Calculated properties

HSE06 gives Ta at an interstitial site in m-hafnium dioxide (spin-polarized, total moment 1 μB at charge state -2 and 0 μB at charge state -3) (remark: one charge is never the lowest (negative U); the host also self-traps holes; such energies were too low in their lab check) a vertical emission energy if radiative (hole capture at charge -3) of 4.82 eV.
r²SCAN+rVV10 gives the reaction Si-H + H2S → Si-SH + H2 of one molecule with one Si-H bond in amorphous hydrogenated silicon nitride (SiN:H) with 20 atomic percent hydrogen (simulation cell Si$_{44}$N$_{62}$H$_{26}$) (at one 1.47 Å bond picked as typical, with the attacked Si bonded to 1 H and 3 N, and the leaving H to 1 Si, at the transition state) (remark: the glass is a bond-switching model; other bonds change too; leaves out any barrier to the bond's final parting) an imaginary wavenumber with the rest of the glass held still of 770 cm-1, a distance from the attacked Si to the leaving H of 1.63 Å, a distance from the attacked Si to the molecule's S of 2.63 Å, a distance from the molecule's S to the transferred H of 1.72 Å and a distance from the leaving H to the transferred H of 0.95 Å.
transition-state theory on r²SCAN+rVV10 predicts that the reaction Si-N + NH3 → Si-NH2 + H-N of one molecule with one Si-N bond in amorphous SiBCN network in which 8% of the atoms are hydrogen (simulation cell Si$_{28}$B$_{24}$N$_{54}$C$_8$H$_{10}$) (at one representative 1.74 Å Si–N bond, attacked Si coordinated by 4 N, leaving N by 1 B and 2 Si at 116° and 121° to that bond) (remark: not checked against measurements; the glass is a bond-switching model; other bonds change too; this glass's gap and easiest reactions may be those of defects; may be several orders of magnitude too high; the attacked bond doesn't fully break; no tunnelling or back reaction) has a log10 of the rate constant in s⁻¹ (once the molecule is beside the bond, 25 °C) of -16.7 and a log10 of the rate per bond in s⁻¹ (in equilibrium with the gas at 1 bar, 25 °C) of -33.9.
B2GP-PLYP-D3(BJ)//ωB97X-D3(BJ) gives the gas-phase dissociative ionization e⁻ + InMe2(NMe3) → InMe(NMe3) + CH3⁺ + 2 e⁻ (remark: not checked against measurements) a thermochemical threshold energy at 0 K of 10.97 eV.
HSE06 gives interstitial F in a stack of orthorhombic Hf0.5Zr0.5O2 between TiN(111) electrodes with 5.6 more O per nm² (2.4 Å from the outermost electrode layer at interface 1, areal density 6.3×10¹³ cm⁻²) (remark: one site in one model; run without spin; not checked against measurements) a formation energy at the electrode's Fermi level (against F2 molecules) of -3.60 eV.
transition-state theory with Eckart tunneling on r²SCAN-D4//ωB97X-D3(BJ) predicts that the gas-phase reaction HfI4 + Si(NH2)(OSiH3)3 → Hf(NH2)I3 + SiI(OSiH3)3 (second reactant: a molecular model of an amino group on oxide; surface modeled: silicon oxynitride) (remark: not checked against measurements; the pair has a much lower bound form, so the molecule may stay on the site instead; another of the model's groups binds in the highest saddle, which may lie too low) has a log10 of the rate constant in cm³ molecule⁻¹ s⁻¹ (100 °C, high-pressure limit) of -23.7, a log10 of the rate constant in cm³ molecule⁻¹ s⁻¹ (200 °C, high-pressure limit) of -22.5, a log10 of the rate constant in cm³ molecule⁻¹ s⁻¹ (300 °C, high-pressure limit) of -21.6 and a log10 of the rate constant in cm³ molecule⁻¹ s⁻¹ (400 °C, high-pressure limit) of -21.0.
G0W0 from r²SCAN + r²SCAN relaxation energies gives C at an interstitial site in monoclinic HfZrO$_4$ (HZO) [P2$_1$] (alloy with ordered site occupancies) (remark: a lower state may be missing; an unsure finite-size correction; the host's gap may be too narrow; not converged with the cell's size; not checked against measurements) a transition level above valence band (+4/+2) of 2.55 eV.
r2SCAN predicts that interstitial H in 2H-WSe2 [P63/mmc] (2H polytype, at the measured lattice, charge +1, D3h symmetry, local vibrational mode: the 2nd highest of 2) has a harmonic wavenumber of 791 cm-1 and a harmonic wavenumber (D in place of the defect's H) of 562 cm-1.
ωB97M-V//ωB97X-D3(BJ) gives the gas-phase dissociative ionization e⁻ + Rh(C5Me5)(cod) → Rh(C5Me5)⁺ + cod + 2 e⁻ (cod: 1,5-cyclooctadiene) (remark: not checked against measurements) a thermochemical threshold energy at 0 K of 9.23 eV.
r²SCAN+rVV10 gives a full inhibitor layer of (diethylamino)trimethylsilane (bound by SiMe3(NEt2) → SiC7H18N* + ½ H2) on bare Ru(0001) slab (lateral cell area 1.57 nm², 1.9 molecules per square nanometre) (remark: this method missed its lab check on layers' densities and losses) a mean reaction energy per molecule of -1.26 eV and a reaction energy of putting back the most weakly held molecule of -1.08 eV.
r2SCAN predicts that substitutional C at the O site in an amorphous Al$_2$O$_3$ stack between TiN(001) electrodes (2.1 Å from the outermost electrode layer at interface 1, site with 3 Al + 1 Ti nearest neighbours, areal density 8.6×10¹³ cm⁻²) (remark: one site in one model; includes a wider rearrangement of the stack; not checked against measurements) has a formation energy at the electrode's Fermi level (against graphite and O2 molecules) of 6.35 eV.
HISS gives a Rh dopant on a Zr site in monoclinic zirconium oxide (spin-polarized, total moment 1 μB at charge state 0 and 0 μB at charge state -1) (remark: the host also self-traps holes; such values missed their lab check) an emission width at 0 K (hole capture at charge -1) of 0.54 eV.
r²SCAN-D4//ωB97X-D3(BJ) gives the gas-phase dissociative electron attachment e⁻ + GaCl2(OPh) → GaCl2 + OPh⁻ (remark: not checked against measurements) a thermochemical threshold energy at 0 K of 0.55 eV.
ωB97M(2)//PBE0-D3(BJ) gives the gas-phase reaction RuCpEt(CO)2 → RuCp(CO)2 + Et (remark: not checked against measurements) a bond dissociation enthalpy at 298 K of 237.3 kJ/mol.
PBEsol on r²SCAN geometries gives Na_i in amorphous Zr$_2$Al$_2$O$_7$ (+1 charge state, Fermi level at the middle of the gap, averaged over supercells using the most stable site in each) (remark: not checked against measurements; a learned potential made the glass) a solution energy (against bulk Na) of -1.25 eV and a solution energy (against a free Na atom) of -2.40 eV.
r2SCAN gives an O interstitial in corundum (aluminium oxide) (spin-polarized, total moment 2 μB at charge state +2 and 1 μB at charge state +1) (remark: the same atoms are lower as another defect; the spin is unsure; one charge would lose its carrier to a band; from an extrapolated curve; such barriers missed their lab check, and real ones can be far lower) a classical capture barrier from the configuration-coordinate curves (hole capture at charge +1) of 0.42 eV and a Marcus capture barrier (hole capture at charge +1) of 0.43 eV.
transition-state theory on ωB97M(2)//PBE0-D3(BJ) predicts that the gas-phase reaction SiH2(NMe2)2 + HF → SiH2F(NMe2) + HNMe2 (remark: not checked against measurements; the barrier from the reactants' complex may be much higher) has a log10 of the rate per molecule in s⁻¹ under 100 Pa of the co-reactant (200 °C) of 1.5, a log10 of the rate per molecule in s⁻¹ under 100 Pa of the co-reactant (300 °C) of 1.6 and a log10 of the rate per molecule in s⁻¹ under 100 Pa of the co-reactant (400 °C) of 1.7.
RPBE//rev-vdW-DF2 gives Si$_2$Cl$_6$* on CoSi$_2$(111) (Si-terminated) with 2.7 Co per nm² pre-adsorbed (supercell area of 1.12 nm²) (remark: the same calculation in rev-vdW-DF2 missed its lab check on clean surfaces) an adsorption energy (negative if bound) of 0.39 eV.
r²SCAN+rVV10//rev-vdW-DF2 predicts that the reaction CH3C(N)NC(CH2)O* → CH3C(N)NCCH2* + O* on Cu(111) (remark: not checked against measurements) has a reaction energy (each species adsorbed separately) of 0.97 eV.
PBEsol ΔSCF on r²SCAN+rVV10 geometries gives an N atom (in C2H6N; bonded to 2 C, and to Si of the surface) of reacted Sn(NMe2)4 (split into C2H6NSn (on Si and Ti), 2 × C2H6N (on Ti) and C2H6N (on Si)) on pristine C54 TiSi$_2$(001) (adsorbed at a surface density of 0.64 × 10¹⁴ per cm²) (remark: its lab check passed, but had no case like this; the thin slab distorts; the surface is metastable, as it has a lower form; other products may be lower) a core-level N 1s binding energy (from the Fermi level, calibrated to one measured line) of 398.64 eV.
transition-state theory on optB88-vdW//r²SCAN+rVV10 predicts that tricarbonyl(trimethylenemethane)ruthenium adsorbed on a full inhibitor layer of benzotriazole (bound by benzotriazole → C6H4N3* + ½ H2; 5.0 per nm²), less one molecule per cell, on clean TiN(100) surface (surface cell area 1.78 nm²) (remark: not checked against measurements; with estimated vibrations) has a log10 of the rate constant of molecular desorption in s⁻¹ (150 °C) of 12.2.
TASK gives near-interfacial O_i defect in a SiO$_2$/Si$_3$N$_4$ stack (on the a-Si$_3$N$_4$ side, 0.5 Å from interface 1, bonds to Si: 2 at charge +1, 2 at charge -2) (remark: one site in one model; the defect moves or rebonds away from this site; its depth differs with its charge; the same calculation in HSE06 missed its lab check) an effective correlation energy U (charge 0) of 0.61 eV and an effective correlation energy U (charge -1) of 1.17 eV.
HSE06 predicts that Ce-doped Pca21 ZrO$_2$, 6.25% of cation sites, with (010)-layered dopants occupying adjacent cation planes in sequence (fully relaxed Zr$_{30}$Ce$_2$O$_{64}$ supercell) (remark: not checked against measurements) has a Hill bulk modulus of 205 GPa and a Hill shear modulus of 104 GPa.
LAK on r²SCAN geometries gives an O atom (bonded to 1 In and 3 Zn; to 2 In and 2 Zn without the defect; 2.71 Å from the defect) at interstitial H (charge +1; as a hydroxyl; nearest metals Zn at 2.3 Å, Ga at 2.4 Å, Zn at 2.8 Å, Zn at 2.9 Å and Zn at 3.1 Å) in amorphous InGaZnO$_4$ with a low mass density of 5.53 g cm⁻³ (remark: such values missed their lab check; a learned potential made the glass; the sign means little, as η is near 1) a quadrupole coupling C_Q of ¹⁷O of 2.92 MHz.
r²SCAN+rVV10 gives the reaction Si-O + NH3 → Si-NH2 + H-O of one molecule with one Si-O bond in amorphous Si$_4$O$_5$N$_2$ network (attack on Si bonded to 3 O and 1 N, cleaving one typical 1.62 Å bond to O that bridges 2 Si at 124°) (remark: a learned potential made the glass; other bonds change too; the attacked bond doesn't fully break) a zero-point correction to the reaction energy (from the free gas and the empty glass) of 0.16 eV.
r²SCAN+rVV10 gives SiH3(NMe2) adsorbed on bare cubic TaN(100), distorted (adsorbed without dissociation, 0.65/nm²) (remark: this method missed its lab check; the thin slab distorts; the surface is metastable, as it has a lower form) an adsorption energy (negative if bound) of -2.36 eV.
G0W0 from r²SCAN + r²SCAN relaxation energies predicts that Cl at an interstitial site in alpha-tellurium dioxide (remark: a lower state may be missing; the host's gap may be too narrow; not converged with the cell's size; not checked against measurements) has a transition level above valence band (+1/-1) of 1.58 eV.
LAK on r²SCAN geometries gives a metal with a share of the trapped electrons at interstitial H (charge -1; with two electrons trapped on metals) in In-Ga-Zn oxide (amorphous, 1:3:2 metal atomic ratio) (remark: such values missed their lab check, which had only other elements; a learned potential made the glass; some sites may ionize in a larger cell; some sites include a lasting rearrangement of the glass; most sites are probably less stable than at charge +1) a size of the quadrupole coupling C_Q of ¹¹⁵In (mean over 14 sites where that is In) of 326 MHz, a size of the quadrupole coupling C_Q of ¹¹⁵In (lowest of 14 sites where that is In) of 202 MHz, a size of the quadrupole coupling C_Q of ¹¹⁵In (highest of 14 sites where that is In) of 517 MHz, a scatter (1σ) of the size of the quadrupole coupling C_Q of ¹¹⁵In (over 14 sites where that is In) of 101 MHz, a size of the quadrupole coupling C_Q of ¹¹⁵In (mean over the 5 sites where it's bonded to 3 O) of 296 MHz and a size of the quadrupole coupling C_Q of ¹¹⁵In (mean over the 6 sites where it's bonded to 4 O) of 363 MHz.
RPBE ΔSCF on r²SCAN+rVV10 geometries gives an N atom (bonded to 2 C and Zr, and to Mo of the surface; one of 3 alike) of intact adsorbed ZrCp(NMe2)3 on bare Mo(110) (coverage 0.89 per nm²) (remark: not checked against measurements) a core-level N 1s binding-energy shift (relative to N bonded to 2 C and Zr in gaseous ZrCp(NMe2)3, after adding the adsorbate-free surface's work function) of 0.44 eV.
r²SCAN+rVV10 gives an In atom (in C2H6In; bonded to 2 C, and to O and Ge of the surface) of reacted InMe3 (split into C2H6In (on Ge and O) and CH3 (on Si)) on (100) surface of Si$_{0.5}$Ge$_{0.5}$ with each dimer capped by OH at silicon and H at germanium, the groups alternating sides along the row (adsorbed at a surface density of 0.82 × 10¹⁴ per cm²) (remark: one random arrangement of the alloy; other products may be lower) a shortest bond length In-C of 2.17 Å, a longest bond length In-C of 2.18 Å, a bond length In-O (to the surface) of 2.43 Å, a bond length In-Ge (to the surface) of 2.67 Å and a height above the adsorbate-free surface's top heavy atom of 1.0 Å.
r²SCAN+rVV10 gives a Si atom (bonded to H and 3 Cl, and to Ir of the surface) of intact adsorbed SiHCl3 on Ir(111) (clean surface) (adsorbed at a surface density of 0.98 × 10¹⁴ per cm²) (remark: partly dissociated, with a bond stretched by over 18%; at best metastable, as a reacted form is lower) a bond length Si-H of 1.47 Å, a shortest bond length Si-Cl of 2.18 Å, a longest bond length Si-Cl of 2.43 Å, a bond length Si-Ir (to the surface) of 2.30 Å and a height above the adsorbate-free surface's top heavy atom of 2.3 Å.
rev-vdW-DF2 predicts that the reaction SiF3N(CH3)2* → N(CH3)2* + SiF3* on Si-terminated PtSi(011) (axes b < a < c) (remark: not checked against measurements) has a reaction energy (each species adsorbed separately) of -0.80 eV.